Computed values

Task: estimate the r2SCAN result for S_i diffusion in m-hafnium dioxide (path: the lowest for long-range travel within one plane, charge +2) (remark: a rival form or path lies close; not checked against measurements).
Answer: migration volume (positive if pressure raises the barrier) 11.1 Å³, strain derivative of the migration barrier for biaxial strain in the (001) plane (tensile positive) 88 meV/% and strain sensitivity of the diffusion (migration) barrier, ∂Em/∂ε, uniaxial stress along [100], tension positive -62 meV/%